formula; space group; method; spin Hall conductivity σ_SH from the r2SCAN meta-GGA [ħ/e S/cm]; σ_SH (r2SCAN, spin ∥ spin current) [ħ/e S/cm]
SnBi₃IF; P-3m1; r²SCAN, intrinsic part, bands filled at 300 K; 132; 175
IrMgSb; P6₃/mmc; r²SCAN, intrinsic part, bands filled at 300 K; 362; 153
Pt₃YH₃; P6₃/mmc; r²SCAN, intrinsic part, bands filled at 300 K; 565; 443
NaCl-type ThS; -; r²SCAN, intrinsic part, bands filled at 300 K; -186; 0
ThTe; P-6m2; r²SCAN, intrinsic part, bands filled at 300 K; -54; 2